Simulation summary

According to r2SCAN+U, Mo2 O7 Tm2 [P1] (remark: 4f moments left out) has a magnetic moment of 0.00 μB/atom.
According to DFT-r2SCAN, Ag1 Cu1 Ga1 Hg1 S4 [I-4] (wavelength: 1064, thickness: 10) has a least plasma energy over polarisations of 2.42 eV, a ratio of the second-greatest to the greatest of the three principal plasma energies of 1, a width of the clear window above the lowest plasmon of 0.00 eV, a reflectance at 1064 nm of 53 %, a plasmonic quality −ε1/ε2 at 1064 nm of 1.07 and a lightness L* of 49.
According to r2SCAN, of the electrons alone, at long wavelengths, Ba2 Mo1 O5 [P2₁2₁2₁] has a birefringence of 0.071 and a refractive index of 2.077.
At the r2SCAN+rVV10 level, the (10-17) As1 Te1 Y2 surface [R-3m] shows a surface energy of 0.96 J/m2.